1. rutile-type silica, uniaxial strain ε = +2% along [100]: non-SCC DFTB (tight binding) strain-induced change in total energy 3.119 meV/atom, axial stress under uniaxial loading (tensile positive) 6.962 GPa
2. cubic strontium fluoride, +0.75% equibiaxial strain in (110): WC strain-induced change in total energy 0.662 meV/atom, average in-plane normal stress (+ tensile, − compressive) 0.928 GPa
3. GaBAs2 (space group R3m), biaxially strained by -2.25% in the (0001) plane, cell otherwise fixed: r2SCAN strain-induced change in total energy 13.72 meV/atom, average in-plane normal stress (+ tensile, − compressive) -5.639 GPa
4. MgO (magnesium oxide), [110]–[001] shear strain: +3%: PBE+D4 strain-induced change in total energy 4.064 meV/atom, shearing stress 4.508 GPa
5. magnesium zinc oxide (MgZnO2) (space group P-6m2), biaxially strained by +2% in the (0001) plane, cell otherwise fixed: PBEsol strain-induced change in total energy 8.188 meV/atom, average in-plane normal stress (+ tensile, − compressive) 5.853 GPa
6. Ni3Si (space group Pm-3m), +1.6% uniaxial strain along [111]: PET-MAD-S 1.6 (machine-learned potential) strain-induced change in total energy 2.793 meV/atom, axial stress under uniaxial loading (tensile positive) 5.361 GPa
7. ZrSiC2 (space group R3m), uniaxial strain ε = +2.25% along [0001]: SevenNet-l3i5 (machine-learned potential) strain-induced change in total energy 4.990 meV/atom, axial stress under uniaxial loading (tensile positive) 5.157 GPa
8. GeSi3 (space group P-4m2), -2.4% equibiaxial strain in (001): GFN1-xTB (tight binding) strain-induced change in total energy 10.67 meV/atom, average in-plane normal stress (+ tensile, − compressive) -3.248 GPa
9. C (space group Fd-3m), -1.6% biaxial strain in the (001) plane: GFN1-xTB (tight binding) strain-induced change in total energy 11.03 meV/atom, average in-plane normal stress (+ tensile, − compressive) -20.28 GPa
10. sodium platinum hydride (Na2PtH4) (space group I4/mmm), biaxially strained by +2% in the (001) plane, cell otherwise fixed: PBEsol strain-induced change in total energy 1.480 meV/atom, average in-plane normal stress (+ tensile, − compressive) 1.133 GPa
11. NaNCO (space group R3m), -2% equibiaxial strain in (11-20): PBEsol strain-induced change in total energy 2.717 meV/atom, average in-plane normal stress (+ tensile, − compressive) -1.377 GPa
12. sodium indium selenide (NaInSe2) (space group R-3m), +1.2% equibiaxial strain in (0001): PET-MAD-S 1.6+D3(BJ) (machine-learned potential) strain-induced change in total energy 2.296 meV/atom, average in-plane normal stress (+ tensile, − compressive) 1.286 GPa
13. rock-salt calcium sulfide, -1.5% equibiaxial strain in (001): PET-OMAD-S+D3(BJ) (machine-learned potential) strain-induced change in total energy 5.388 meV/atom, average in-plane normal stress (+ tensile, − compressive) -2.817 GPa
14. B2NAs (space group P-4m2), -1.5% uniaxial strain along [110]: PBE strain-induced change in total energy 2.236 meV/atom, axial stress under uniaxial loading (tensile positive) -4.969 GPa
15. GaN (gallium nitride), biaxially strained by +1.6% in the (11-20) plane, cell otherwise fixed: PBEsol strain-induced change in total energy 6.814 meV/atom
16. 6H-SiC (space group P63mc), +0.8% uniaxial strain along [0001]: GFN1-xTB (tight binding) strain-induced change in total energy 0.942 meV/atom, axial stress under uniaxial loading (tensile positive) 3.332 GPa
17. tetragonal rutile tin dioxide, biaxially strained by +3% in the (001) plane, cell otherwise fixed: rigid-ion Morse (force field) strain-induced change in total energy 30.12 meV/atom, average in-plane normal stress (+ tensile, − compressive) 12.39 GPa
18. indium aluminum phosphide (InAlP2) (space group P-4m2), uniaxial strain ε = +0.8% along [110]: PET-OMat-S (machine-learned potential) strain-induced change in total energy 0.360 meV/atom, axial stress under uniaxial loading (tensile positive) 0.593 GPa
19. AlAs (aluminum arsenide), ε = +1% along [111], all other strain components zero: PBEsol strain-induced change in total energy 0.976 meV/atom, axial stress under uniaxial loading (tensile positive) 1.380 GPa
20. hexagonal diamond silicon (space group P63/mmc), +3% equibiaxial strain in (10-10): PET-OMat-S (machine-learned potential) strain-induced change in total energy 21.33 meV/atom, average in-plane normal stress (+ tensile, − compressive) 5.315 GPa
21. wurtzite SiGe, +2.4% equibiaxial strain in (0001): LDA strain-induced change in total energy 15.23 meV/atom, average in-plane normal stress (+ tensile, − compressive) 4.725 GPa
22. rhombohedral aluminum carbide, uniaxial strain ε = +1.6% along [0001]: r2SCAN strain-induced change in total energy 3.338 meV/atom, axial stress under uniaxial loading (tensile positive) 5.801 GPa
23. ZnSe (zinc selenide), -1% equibiaxial strain in (111): RPBE strain-induced change in total energy 1.554 meV/atom, average in-plane normal stress (+ tensile, − compressive) -0.948 GPa
24. rock-salt scandium nitride, uniaxial strain ε = -1% along [001]: PET-OMAD-S (machine-learned potential) strain-induced change in total energy 1.350 meV/atom, axial stress under uniaxial loading (tensile positive) -3.965 GPa
25. indium gallium nitride (InGaN2) (space group P-4m2), uniaxial strain ε = -2.4% along [001]: GFN1-xTB (tight binding) strain-induced change in total energy 1.840 meV/atom, axial stress under uniaxial loading (tensile positive) -1.630 GPa
26. ZnO (space group F-43m), +1.5% biaxial strain in the (001) plane: RPBE strain-induced change in total energy 1.639 meV/atom, average in-plane normal stress (+ tensile, − compressive) 1.412 GPa
27. AgAlS2 (silver aluminum sulfide) (space group P3m1), uniaxial strain ε = -0.75% along [0001]: r2SCAN strain-induced change in total energy 0.535 meV/atom, axial stress under uniaxial loading (tensile positive) -1.220 GPa
28. Au (space group Fm-3m), +3% biaxial strain in the (110) plane: BLYP (remark: doubtful) strain-induced change in total energy 11.30 meV/atom
29. InP (indium phosphide), +1% equibiaxial strain in (110): GFN1-xTB (tight binding) strain-induced change in total energy 1.830 meV/atom, average in-plane normal stress (+ tensile, − compressive) 1.109 GPa
30. Mg2Si (space group Fm-3m), -0.75% biaxial strain in the (001) plane: LDA strain-induced change in total energy 1.225 meV/atom, average in-plane normal stress (+ tensile, − compressive) -1.077 GPa
31. TiSiC2 (space group P3m1), +2% uniaxial strain along [0001]: PBEsol strain-induced change in total energy 1.734 meV/atom, axial stress under uniaxial loading (tensile positive) 2.580 GPa
32. Ca3BN3 (space group P4/mmm), -3.6% equibiaxial strain in (001): PBE+rVV10L strain-induced change in total energy 23.57 meV/atom, average in-plane normal stress (+ tensile, − compressive) -7.535 GPa